Computed values

Crystal & Space group & Functional & Remark & Formation energy referenced to the P-3m1 phases of V2W and Nb2W [meV atom⁻¹] \\
\hline
NbV3W2 & P3m1 & AM05 & doubtful: it includes the strain energy of another functional's geometry & 29.34 \\